* (11-20) ScRu3Al2 surface [P-3m1]: r²SCAN (remark: on (11−20), next to Ru and Sc) barrier to splitting adsorbed N2 in r2SCAN 1.46 eV, transition-state energy for splitting N2 in r2SCAN -0.36 eV, energy of N2's fragments side by side in r2SCAN -2.24 eV
* (001) CaThSi2 surface [C2/c]: r²SCAN (remark: on (001), next to Ca, Si and Th) barrier to splitting adsorbed N2 in r2SCAN 0.56 eV, energy of N2's fragments side by side in r2SCAN -3.02 eV